Q: What does PW91 give for CsBrF<sub>6</sub> in R-3, no. 148 (remark: doubtful)?
A: The m<sub>h</sub>* (harmonic average over directions) is 4.707 m_e.

Task: estimate the rSCAN result for Ga<sub>2</sub>S<sub>3</sub> in R-3c, no. 167.
Answer: m<sub>h</sub>* (harmonic average over directions) 0.568 m_e

Task: estimate the PBEsol result for GeSiC2 in R3m (+2.4% biaxial strain in the (0001) plane, other dimensions held).
Answer: m<sub>h</sub>* (harmonic average over directions) 0.367 m_e, energy relative to the unstrained structure 19.27 meV atom⁻¹ and average in-plane normal stress (+ tensile, − compressive) 10.71 GPa

Task: estimate the RPBE result for cubic SrF<sub>2</sub> in Fm-3m, no. 225.
Answer: m<sub>h</sub>* (harmonic average over directions) 2.442 m_e

Task: estimate the PBE+D3 result for argutite (GeO<sub>2</sub>) (at 4 GPa).
Answer: m<sub>h</sub>* (harmonic average over directions) 1.313 m_e

Task: estimate the PBE result for sphalerite (ZnS).
Answer: m<sub>h</sub>* (harmonic average over directions) 0.373 m_e
As measured, it has a hole mass of 0.59 m_e (zincblende, 300 K).

Q: What does TASK give for half-Heusler TiNiSi (+1.2% [001] uniaxial strain)?
A: The m<sub>h</sub>* (harmonic average over directions) is 0.898 m_e.

Q: What does LDA give for CaMg<sub>2</sub>Sb<sub>2</sub> in P-3m1, no. 164?
A: The m<sub>h</sub>* (harmonic average over directions) is 0.208 m_e.